{"compound": "Ni3CuAl4", "space_group": "Im-3m", "system": "neutral Cu-on-Al antisite, 32-atom cell", "method": "SG4", "D(E) averaged from about 0.4 eV below to about 0.4 eV above EF [states/eV per atom]": 0.374}